Computed values

cubic lead(II) fluoride, temperature: 300, carriers: electrons, doping: 19 by r2SCAN's bands with HSE06's correction to the gap (with spin-orbit coupling) → computed band gap with spin-orbit coupling 5.32 eV [experiment: band gap 5.0 eV (CaF2 type, approximate)]